r2SCAN meta-GGA run on ZnCu3Ti (space group #63) finished: adsorption energy of H2O by r2SCAN = -1.14 eV, adsorption energy of NH3 by r2SCAN = -1.41 eV, adsorption energy of H2O less that of NH3 by r2SCAN = 0.277 eV
r2SCAN meta-GGA run on IrCuBa2O6(101) (space group #87) finished: adsorption energy of H2O by r2SCAN = -0.73 eV, adsorption energy of NH3 by r2SCAN = -0.57 eV, adsorption energy of H2O less that of NH3 by r2SCAN = -0.158 eV
r2SCAN meta-GGA run on SnMgCu2S4(102) (space group #121) finished: adsorption energy of H2O by r2SCAN = -1.35 eV
r2SCAN meta-GGA run on AgIr4Sc5(001) (space group #123) finished: adsorption energy of H2O by r2SCAN = -1.02 eV, adsorption energy of NH3 by r2SCAN = -0.99 eV, adsorption energy of H2O less that of NH3 by r2SCAN = -0.028 eV
r2SCAN meta-GGA run on C16 Zr2Ni (space group I4/mcm), (211) surface finished: adsorption energy of H2O by r2SCAN = -1.02 eV, adsorption energy of NH3 by r2SCAN = -1.23 eV, adsorption energy of H2O less that of NH3 by r2SCAN = 0.212 eV
r2SCAN meta-GGA run on RuZr3(001) (space group #123) finished: adsorption energy of H2O by r2SCAN = -1.00 eV, adsorption energy of NH3 by r2SCAN = -1.06 eV, adsorption energy of H2O less that of NH3 by r2SCAN = 0.059 eV
r2SCAN meta-GGA run on B20 CoSi (space group P213), (110) surface, slab: large finished: adsorption energy of H2O by r2SCAN = -0.26 eV, adsorption energy of NH3 by r2SCAN = -0.67 eV, adsorption energy of H2O less that of NH3 by r2SCAN = 0.403 eV
r2SCAN meta-GGA run on CuNi9O10 (space group P-1), (120) surface finished: adsorption energy of H2O by r2SCAN = -0.64 eV, adsorption energy of NH3 by r2SCAN = -0.91 eV, adsorption energy of H2O less that of NH3 by r2SCAN = 0.272 eV